Computed values

According to RPBE ΔSCF on r²SCAN+rVV10 geometries, a Si atom (bonded to 2 H, and to 4 Mo of the surface) of intact adsorbed SiH2 on bare Mo(110) surface (at a coverage of 0.89/nm²) (remark: not checked against measurements; at best metastable, as a reacted form is lower) has a core-level Si 2p3/2 binding-energy shift (relative to Si bonded to 2 H in gaseous SiH2, after adding the adsorbate-free surface's work function) of -4.66 eV.
At the r²SCAN with HSE06 band edges level, platinum at an interstitial site (Pt_i) in monoclinic ordered Ga0.125Al0.875N (space group #8) (ordered phase of the alloy, optimal growth conditions for incorporation, Pt chemical potential -1.36 eV relative to its elemental reference) (remark: a lower state may be missing; an unsure finite-size correction; not checked against measurements) shows a formation energy with Fermi level at valence band top (charge +4) of 4.37 eV, a formation energy with Fermi level at valence band top (charge +3) of 4.99 eV and a formation energy with Fermi level at valence band top (charge +2) of 5.96 eV.
At the r²SCAN molecular dynamics level, the recoil ejection of H from the surface of Si(100)-(2×1), with one H on each dimer atom, then modified (added HF: 3.4 per nm²) (kick along the outward normal to the H atom, which has 1 H-Si bond to the surface and lies 1.92 Å below the highest atom, 1.18 nm² cell at 0 K) (remark: not checked against measurements) shows an outward kinetic energy left to the H once it has escaped (estimated after a recoil of 3.707 eV) of 0.10 eV and an outward kinetic energy left to the H once it has escaped (estimated after a recoil of 5.207 eV) of 1.64 eV.
At the rev-vdW-DF2 level, the reaction RhCp(CO)2* → RhCp(CO)* + CO* on Rh(211) precovered with 7.9 NH per nm² (lateral cell area: 1.78 nm²) (remark: this method missed its lab check on clean surfaces' barriers; the barrier may be too high, as the path starts above the reactants' lowest state) shows an energy of the transition state relative to the gas-phase reactant of -1.96 eV and an energy of the transition state less that on the clean surface, both relative to the gas of 2.66 eV.